Calculated properties

Co_5 cluster on the clean Ta-terminated θ-TaN(0001) surface, adsorbed without reacting with the surface by RPBE (remark: the same calculation in r2SCAN+rVV10 missed its lab check; its magnetic state differs between methods) -> energy of the heaped or upright form less the flat-lying form 1.67 eV
Rh-for-Pt substitution in a freestanding 1T-phase PtS$_{2}$ monolayer by dielectric-dependent range-separated hybrid r2SCAN (remark: such values missed their lab check) -> (+1/0) thermodynamic transition level above the valence band edge 0.21 eV, (+1/0) thermodynamic transition level below the conduction band edge 2.95 eV, (+1/0) charge transition level relative to the vacuum level -7.05 eV, (0/−1) thermodynamic transition level above the valence band edge 1.20 eV, (0/−1) thermodynamic transition level below the conduction band edge 1.96 eV, (0/-1) charge transition level relative to the vacuum level -6.06 eV
WAl$_{12}$ (space group Im-3), crystal structure from r2SCAN by HSE06 + Boltzmann transport with a constant relaxation time (remark: the same calculation in r2SCAN missed its lab check on Hall coefficients for a constant mean free path) -> ordinary Hall coefficient R$_{0}$ in the weak-field limit at 295 K (negative for electron-like carriers) -5.29 ×10⁻¹⁰ m³/C
SF$_{6}$(ads) on TiN(111) with NH termination, one NH on every next nitrogen lattice site, associative (non-dissociative) adsorption at 1.08 nm⁻² by r2SCAN+rVV10 (remark: an idealized termination; at best metastable, as a reacted form is lower in r2SCAN+rVV10) -> shortest adsorbate-surface F(ads)···H(surf) contact (non-bonded) 2.46 angstrom, largest S-F bond length change upon adsorption 0.044 angstrom
RhAl (space group Pm-3m), freestanding (100) thin film (t = 1.04 nm), atomic layers: 7, termination: Al on both faces by r²SCAN (remark: the relaxation wasn't fully converged; magnetic here, unlike the bulk, perhaps spuriously; functionals differ widely on its moments) -> largest atomic moment, m$_{max}$ 0.27 Bohr magnetons, minimum local magnetic moment (negative if antiparallel to the largest) 0.00 Bohr magnetons, net total of the atom-resolved magnetic moments (7-atom cell) 0.83 Bohr magnetons
2×1-reconstructed Si$_{0.5}$Ge$_{0.5}$(100) surface, one Cl per dimer atom, etch step (*Ge)(*Si)SiCl2 → the surface without it + SiCl2(g) (SiCl2 leaving; once the site has reacted with 1 Cl2), in-plane supercell area: 1.22 nm2 by r2SCAN+rVV10 (remark: includes the strain of a crowded layer; one random arrangement of the alloy) -> ZPVE correction to the reaction energy to the isolated products -0.09 eV
fragmentation of an isolated Ru(CO)$_{4}$(N$_{2}$) molecule into Ru(CO)$_{4}$⁻ and N$_{2}$ upon electron attachment by r2SCAN-D4//ωB97X-D3(BJ) (remark: not checked against measurements) -> thermochemical threshold at 0 K -1.69 eV
gas-phase reaction In(NHMe)3 → InH(NHMe)2 + HN=CH2 by ωB97M-V//PBE0-D3(BJ) (remark: not checked against measurements) -> ΔrH(298 K) 90.7 kJ mol⁻¹, Gibbs free energy of reaction at 298 K and 1 bar 41 kJ mol⁻¹, Gibbs free energy of reaction at 500 K and 1 bar 7 kJ mol⁻¹, Gibbs free energy of reaction at 700 K and 1 bar -28 kJ mol⁻¹
cluster of 4 Mo atoms on bare CoSi$_{2}$(111) ending in Si-Co-Si, most stable configuration found, no reaction with the surface by r2SCAN+rVV10 (remark: this method missed its lab check; the flat form isn't level) -> energy per atom to break the cluster up completely into isolated adatoms on the surface -0.77 eV, formation energy per metal atom (reference: bulk metal) 0.75 eV, E$_{bind}$ per atom, free-atom reference (positive = stable) 5.24 eV, dissociation energy into adsorbed 2-atom and 2-atom clusters 1.32 eV
the gas-phase dissociative ionization e⁻ + TiCp → Ti⁺ + Cp + 2 e⁻ by CCSD(T)//ωB97X-D3(BJ) (remark: not checked against measurements; a ground state's spin is unsure) -> thermochemical threshold at 0 K 10.68 eV
an isolated pair of neutral O and Lu atoms, lowest electronic state found, relative to the separate atoms by scalar-relativistic r2SCAN (remark: not checked against measurements) -> V(r = 1.1 Å) 22.78 eV, V(r = 1.2 Å) 10.68 eV, V(r = 1.3 Å) 3.008 eV, V(r = 1.4 Å) -1.844 eV, V(r = 1.5 Å) -4.776 eV
β-Si$_{3}$N$_{4}$(0001) surface with 6.0 NH$_{2}$ groups and 6.0 NH groups per nm², etch step (*N)2(*NH)SiBr + HF(g) → (*N)2(*NH)SiF + HBr(g) (HF replacing Br), lateral cell size: 1.50 nm² by HSE06-D3(BJ)//r2SCAN+rVV10 (remark: not checked against measurements) -> binding energy of the reactant to the surface (negative if bound) -0.68 eV, E(separated products) − E(separated reactants) -0.39 eV, energy of the adsorbed products relative to the separated reactants -0.78 eV, desorption energy of the gas-phase product 0.39 eV
AuAl (space group P2$_{1}$/m), missing Al atom (v$_{\mathrm{Al}}$), the 2e Al site whose nearest neighbor is Au at 2.61 Å, cell with β = 92° by RPBE + defect scattering theory (remark: not checked against measurements) -> orientationally averaged specific residual resistivity (dilute limit) 12.2 μΩ cm per at.%
C$_{2}$H$_{6}$ adsorbed on bare α-quartz SiO$_{2}$(0001) with siloxane-bridge termination, associative (non-dissociative) adsorption at 0.70 nm⁻² by HSE06-D3//r2SCAN+rVV10 (remark: not checked against measurements) -> E$_{ads}$ (negative for stable adsorption) -0.23 eV
prereaction complex for gas-phase formation of Rh(NH2)2Cl(PF3) from RhCl(PF3) and N2H4 by oxidative addition (OA), in the S = 1 spin state by ωB97X-D3(BJ) -> molar entropy at 298 K and 1 bar referenced to the isolated reactants -146.9 J/(mol K), sum of Hirshfeld charges on the atoms of the first reactant -0.17 e, spin density summed over the first reactant's atoms 1.89
an O vacancy near the interface of amorphous Al2O3 on bixbyite In2O3(001), 2.4 Å into the bixbyite In2O3 from interface 1, total charge +2, reaction: H in the O vacancy + H on a nearby anion → the vacancy + H2 by HSE06 + transition-state theory with a kT/h prefactor (remark: one path at one site in one model; the reactants have a lower arrangement; not checked against measurements) -> log10 of the forward rate constant (s⁻¹) from the ZPE-corrected barrier at 125 °C 5.0, log10 of the forward rate constant (s⁻¹) from the ZPE-corrected barrier at 400 °C 8.5
amorphous SiO2 with one OH group to six Si (modelled as Si36O75H6), one He atom by r2SCAN on r2SCAN+rVV10 geometries (remark: not checked against measurements; the glass is a bond-switching model) -> median of E$_{TS}$ − E$_{gas}$ for permeation over 5 cells (TS: highest point of the easiest path through the glass, gas: free-gas reference state) 0.27 eV, median percolation barrier for diffusion through 5 glass cells, each measured from its deepest site 0.28 eV
acetone adsorbed on Ru(0001), with a full layer of H in fcc hollows, associative (non-dissociative) adsorption at 0.99 nm⁻² by r2SCAN+rVV10 (remark: at best metastable, as a reacted form is lower in r2SCAN+rVV10) -> shortest adsorbate-surface O(ads)···Ru(surf) contact (non-bonded) 3.35 angstrom
perovskite SrTiO$_{3}$ with 4 Sr replaced by Ca in a supercell of 8 formula units, one quasi-random cell, (110) film at 0% biaxial strain, space group Pm, pseudocubic axes a ≤ b, single domain at 0 K and fixed strain by DFT-LDA (remark: the same calculation in r2SCAN+rVV10 missed its lab check; the perovskite cell's tilts and polarity may come from its cation order; for one orientation of the dopants; the cell is polar, so this may be a frozen ferroelectric's response; r2SCAN+rVV10 missed a lab check of how strain shifts anatase's soft mode; omits the quantum motion that keeps real SrTiO3 non-polar) -> induced out-of-plane polarisation at a field of 1 MV/cm, in the softer sense 12.46 μC/cm², out-of-plane energy storage density at 1 MV/cm (softer polarity) 5.34 J/cm³
YBr$_{2}$ + Br⁺ dissociation channel of isolated YBr$_{3}$⁺ by ωB97M-V//ωB97X-D3(BJ) (remark: not checked against measurements) -> fragmentation energy at 0 K 6.45 eV
clean Mo(110) surface, tricarbonyl(cycloheptatriene)molybdenum adsorbed on a full inhibitor layer of (dimethylamino)trimethylsilane (bound by SiMe3(NMe2) → SiC5H14N* + ½ H2; 2.0 per nm²), less one molecule per cell,, surface cell area 1.54 nm², p = 10 Pa by transition-state theory on r2SCAN+rVV10 (remark: not checked against measurements; the adsorbed molecule has taken so much charge that it has all but reacted; with estimated vibrations) -> log10(equilibrium coverage) of the molecularly adsorbed species at 250 °C, as a fraction of sites and with reactions neglected 0.0
the 180° domain wall on (11-20) in wurtzite Al0.833Sc0.167N, the armchair inversion boundary, one random arrangement of 240 sites by HSE06 on r2SCAN+rVV10 geometries (remark: not checked against measurements) -> domain wall energy density 248 mJ/m², mean areal energy barrier for flat-wall motion over one step 246 mJ/m²
InGaZnO$_{4}$ (amorphous, low density, 5.53 g/cm³), O atom (bonded to 2 In and 1 Zn at 1.92 to 2.08 Å), defect-free, melt-quenched sample 4 by LAK on r2SCAN geometries (remark: such values missed their lab check; a learned potential made the glass) -> oxygen-17 quadrupolar coupling C_Q -4.19 MHz
perovskite compound CaZrO$_{3}$, (001) layer biaxially strained by -2%, P21/m space group by r2SCAN+rVV10 (remark: not checked against measurements) -> strain-induced energy change ΔE from the zero-stress state 53.2 meV per formula unit, mean in-plane stress σ$_{∥}$ (tension positive) -6.8 GPa
fluorine at the [1-10] tilt Σ11 (113) symmetric coincidence-site-lattice grain boundary in FCC Cu, Γ = 1/0.85 atoms/nm² by r²SCAN (remark: only its sign was checked against measurements) -> solute-induced change in the work of separation per solute atom in the Rice-Wang model, lowest-energy site on either fracture surface (negative = embrittling) -2.32 eV, change in the Griffith work of interfacial separation due to the solute (most stable site on either fracture surface) -0.44 J/m2
CH$_{2}$CCH adsorbed on RhSi(011) (MnP type, b < a < c setting) with Si termination by rev-vdW-DF2 (remark: this method missed its lab check) -> E$_{f}$ (vs. CH$_{4}$(g), H$_{2}$(g)) 3.54 eV
Hf$_{0.5}$Zr$_{0.5}$O$_{2}$ in the tetragonal P42/nmc phase with 3.12% silicon substitution on the cation sublattice, fully relaxed, single Zr$_{16}$Hf$_{15}$SiO$_{64}$ SQS by r2SCAN+rVV10 (remark: this method missed its lab check) -> relative energy with respect to the ferroelectric Pca2_1 phase 5.5 meV per formula unit
intermediate in the gas-phase exchange of ligands between HfF$_{4}$ and Al(CH$_{3}$)$_{2}$Cl to give HfClF$_{3}$ and Al(CH$_{3}$)$_{2}$F, singlet, both breaking and forming bonds present by ωB97X-D3(BJ) -> Al-F bond distance (bond that forms during the reaction) 1.78 angstrom, Mayer bond order of the Al–F bond formed in the reaction 0.66
Nb_W point defect in 1L Janus WSSe (2H), free-standing by rev-vdW-DF2 (remark: such values missed their lab check) -> (0/−1) thermodynamic transition level above the valence band edge 0.46 eV, (0/−1) thermodynamic transition level below the conduction band edge 1.29 eV, (0/-1) charge transition level relative to the vacuum level -5.18 eV
isolated Li⁰–Cl⁰ atom pair, collision treated classically, repulsive wall only, lowest state found, as a function of relative translational energy by scalar-relativistic LDA (remark: not checked against measurements) -> elastic momentum-transfer cross section Q$_{m}$ at 100 eV 1.47 Å², elastic momentum-transfer cross section Q$_{m}$ at 300 eV 0.687 Å², elastic momentum-transfer cross section Q$_{m}$ at 1000 eV 0.258 Å², elastic momentum-transfer cross section Q$_{m}$ at 3000 eV 0.0813 Å²
gas-phase SiH$_{2}$Cl$_{2}$ activation by CuCl through oxidative addition to yield Cu(SiH$_{2}$Cl)Cl$_{2}$ by r2SCAN-D4//ωB97X-D3(BJ) (remark: the same calculation in ωB97M-V missed its lab check on transition metals' reaction enthalpies; a species has a lower, rearranged form; a species is a high-lying triplet, not what would really form) -> reaction enthalpy ΔH$_{r}$ (298 K) 120.4 kJ mol⁻¹
polar orthorhombic Hf$_{0.5}$Zr$_{0.5}$O$_{2}$ (space group 29) with cation-site Sc at 6.25% and compensating O vacancies on 1.56% of the O sublattice, coherently strained (001) film, -1% biaxial, disorder represented by one Hf$_{15}$Zr$_{15}$Sc$_{2}$O$_{63}$ quasirandom cell, single ferroelectric domain, 1-axis long, 3-axis parallel to the fluorite-referenced polarization by r2SCAN+rVV10 -> clamped-ion piezoelectric coefficient e33 0.63 C/m², internal-relaxation part of the piezoelectric stress coefficient e33 -1.64 C/m², unrelaxed-ion elastic constant C33 444 GPa